Simulation summary

- ScFeGa5 (P4/mmm): PET-OMat-S (machine-learned potential) minimum optical phonon frequency ω_min at the Γ point (imaginary modes negative) 90.90 1/cm